{"compound": "wurtzite AlN", "space_group": "P63mc", "system": "Ge on Al's site next to Zr on Al's site, charge -1, spin 1/2, about Cs symmetry, nucleus: Al with 4 N at 1.88 to 1.90 Å, 5.3 Å from the atom with the most spin, mean of 2 alike", "method": "DFT-HSE06", "remark": "the isotropic part lacks core polarization", "principal ²⁷Al hyperfine coupling of smallest magnitude [MHz]": 7.88, "²⁷Al principal hyperfine constant A_ii (middle in magnitude) [MHz]": 7.92, "largest-magnitude principal value of the ²⁷Al hyperfine tensor [MHz]": 9.67}
{"compound": "α-Al2O3", "space_group": "R-3c", "system": "Cr on Al's site, charge -2, spin 5/2, about C3 symmetry, nucleus: Al with 6 O at 1.80 to 2.10 Å, 2.87 Å from the atom with the most spin, mean of 3 alike", "method": "DFT-HSE06", "remark": "the isotropic part lacks core polarization", "principal ²⁷Al hyperfine coupling of smallest magnitude [MHz]": -0.38, "²⁷Al principal hyperfine constant A_ii (middle in magnitude) [MHz]": -0.51, "largest-magnitude principal value of the ²⁷Al hyperfine tensor [MHz]": 1.89}